Computed values

Task: estimate the r2SCAN, with faces that a learned potential relaxed and DFT didn't result for TlNi2Se2 (I4/mmm, No. 139).
Answer: formation energy of a 5 nm nanoparticle from MLIP-relaxed slabs (no DFT relaxation) -0.231 eV per atom